compound & symmetry & system & functional & remark & result \\
\hline
K3TeCl & P21/m & - & HSE06 & - & theoretical electronic band gap 2.31 eV \\
NH4CdCl3-type RbSnI3 & - & - & r²SCAN+rVV10 & - & formation energy per atom -1.03 eV atom⁻¹ \\
HgZn7Ti8N16 & P1 & - & r²SCANh & - & theoretical electronic band gap 3.23 eV \\
B2CS & R3m & (10-17) facet & r²SCAN+rVV10 & may be polar & surface energy σ 1.12 J/m2 \\